Computed values

Formula; System; Functional; Remark; Oxygen-17 quadrupolar coupling C_Q [MHz]; EFG asymmetry parameter η
InGaZnO₄ (amorphous); "O atom (of a hydroxyl; neighbours Ga at 1.98 Å (which has 5 O), In at 2.20 Å (6 O), Zn at 2.30 Å (5 O); H at 0.969 Å; 0.97 Å from the defect) at interstitial H (charge +1; as a hydroxyl; nearest metals Zn at 2.5 Å, Ga at 2.5 Å, In at 2.6 Å, Zn at 2.6 Å and In at 2.9 Å)"; r2SCAN meta-GGA; "such values missed their lab check; a learned potential made the glass; includes a lasting rearrangement of the glass"; -6.16; 0.55